Simulation summary

## cubic Co1 Rh2 Se4 (Fd-3m, No. 227)
r²SCAN results
atomic volume: 19.7 A^3/atom

## monoclinic O5 Rh1 Sc2 (C2/c, No. 15)
HSE results
max. atomic moment: 0.57 Bohr magnetons
magnetic polarization J: 0.00 T
energy by which FM order is favored over the best competing order: -3 meV per magnetic atom

## tetragonal Cl6 Cs4 Tl1 (P4/mnc, No. 128)
HSE results
calculated smallest direct band-gap energy Eg,dir: 0.90 eV

## NiMo3Te3 (C2/m)
r2SCAN+rVV10 results
atomic volume: 22.1 A^3/atom